Calculated properties

crystal; space group; case; method; remark; result
SrMgZn₂Si₂; P3̄m1; -; LDA; -; volume per atom 18.8 A^3/atom
MgZnO₂; C2/m; at 10 gigapascals; PBEsol; -; volume per atom 9.1 A^3/atom
BiAlO₃; Cm; lattice fixed to that of BiGaO₃; r2SCANh+SOC; -; theoretical minimum direct band gap 3.717 eV
Ga₃AlAs₄; Cm; -; r2SCAN; -; lowest zone-centre optic mode frequency (negative when imaginary) 57.39 cm-1
LiTaTe₂; P6₃/mmc; -; HSE06; -; theoretical Eg 0.89 eV
MgTiGa2; P4/mmm; +0.8% uniaxial strain along [001]; PET-OMAD-S (machine-learned potential); without LO-TO splitting; highest phonon wavenumber at q = 0 (without LO–TO splitting) 310 cm-1
Tl2PdCl3Br; Amm2; +1.6% uniaxial strain along [001]; r2SCAN; -; theoretical Eg 1.08 eV
LaYO₄; Cm; -; PBEsol; without LO-TO splitting; highest phonon wavenumber at q = 0 (without LO–TO splitting) 840 cm-1